Formula & Case & Functional & Remark & Hafnium-177 hyperfine interaction tensor eigenvalue closest to zero [MHz] & ¹⁷⁷Hf A-tensor eigenvalue of intermediate magnitude [MHz] & Largest-magnitude principal value of the ¹⁷⁷Hf hyperfine tensor [MHz] \\
\hline
monoclinic HfO2 & point defect V_{O}, charge +1, spin 1/2, on the O site with 3 Hf at a mean 2.08 Å, about C1 symmetry, nucleus: Hf with 6 O at 2.03 to 2.17 Å, 4.1 Å from the atom with the most spin & HSE06 & hardly checked against measurements for such a metal; the orbital term is left out, and may be large; the isotropic part lacks core polarization & 94.1 & 97.8 & 122 \\